Simulation summary

## L10 VIr (space group P4/mmm), +0.5% biaxial strain in the (100) plane
MACE-MPA-0 (machine-learned potential) results
energy relative to the unstrained cell: 1.140 meV/atom
mean in-plane stress, positive in tension: 2.609 GPa

## Al6Si5 (space group R-3c), under biaxial strain of -1.6% in the (0001) plane
r2SCAN+D3(BJ)-ATM results
energy relative to the unstrained cell: 5.374 meV/atom
mean in-plane stress, positive in tension: -2.873 GPa

## ordered In0.5Ga0.5S0.5Se0.5 (space group P63mc), sheared by +1.5% between the [1-100] and [0001] axes
rVV10 results
energy relative to the unstrained cell: 0.141 meV/atom
shear stress: 0.114 GPa

## CuNb2S5O (space group P1), under uniaxial strain of +3% in the [010] direction
PET-OMAD-S (machine-learned potential) results
energy relative to the unstrained cell: 2.845 meV/atom
uniaxial stress, positive in tension: 1.480 GPa

## L12 TiPd3 (space group Pm-3m), under uniaxial strain of -3% in the [111] direction
r2SCAN results
energy relative to the unstrained cell: 13.05 meV/atom
uniaxial stress, positive in tension: -9.540 GPa

## DyIrSi3 (space group I4mm), under uniaxial strain of -2% in the [100] direction
PET-OMat-S (machine-learned potential) results
energy relative to the unstrained cell: 2.372 meV/atom
uniaxial stress, positive in tension: -2.005 GPa

## MoPt2 (space group Immm), uniaxially strained by -1.5% along [100], zero transverse strain
MEAM (force field) results
energy relative to the unstrained cell: 4.846 meV/atom
uniaxial stress, positive in tension: -7.013 GPa

## Ga3Al3TeSe2S3 (space group P31m), under biaxial strain of +2% in the (0001) plane, other dimensions fixed
rVV10 results
energy relative to the unstrained cell: 6.905 meV/atom
mean in-plane stress, positive in tension: 2.114 GPa

## ordered AgSn0.5Ge0.5Br3 (space group R3), under uniaxial strain of -4.5% in the [0001] direction
r2SCAN results
energy relative to the unstrained cell: 1.956 meV/atom
uniaxial stress, positive in tension: -0.426 GPa

## ordered GaTe0.25Se0.25S0.5 (space group Cm), under biaxial strain of +2% in the (100) plane, other dimensions fixed
PET-OMAD-S+D3(BJ) (machine-learned potential) results
energy relative to the unstrained cell: 6.674 meV/atom
mean in-plane stress, positive in tension: 2.202 GPa

## ordered FrTlI1.5Br0.5 (space group Pm), uniaxially strained by +2% along [001], zero transverse strain
PBEsol results
energy relative to the unstrained cell: 1.254 meV/atom
uniaxial stress, positive in tension: 0.418 GPa

## PtPd2 (space group P-3m1), under biaxial strain of +2% in the (0001) plane
EAM (force field) results
energy relative to the unstrained cell: 11.84 meV/atom
mean in-plane stress, positive in tension: 6.075 GPa